crystal, system, functional, remark, result
In_Hf point defect close to the interface of amorphous HfO2 on amorphous In3GaZn2O8, "at a depth of 5.6 Å in amorphous HfO2 from interface 2, 6-fold coordinated by O", HSE06, one site in one model; a metastable level; this method missed its lab check, "Fermi level above the amorphous In3GaZn2O8 VBM at which charge states 0 and -1 have equal formation energy 1.12 eV; separation between the amorphous In3GaZn2O8 conduction-band edge and the 0/-1 trap level, EC − Et 1.14 eV; Fermi level above the amorphous HfO2 VBM at which charge states 0 and -1 have equal formation energy 1.03 eV; separation between the amorphous HfO2 conduction-band edge and the 0/-1 trap level, EC − Et 4.52 eV"
In_Al point defect close to the interface of amorphous Al2O3 on amorphous In3GaZn2O8, "at a depth of 0.3 Å in amorphous Al2O3 from interface 1, 4-fold coordinated by O", r2SCAN, one site in one model; one charge is only metastable; the glass itself may hold the carrier; a charge may be bound only by the small cell; the same calculation in HSE06 missed its lab check, Fermi level above the amorphous In3GaZn2O8 VBM at which charge states +1 and 0 have equal formation energy 0.00 eV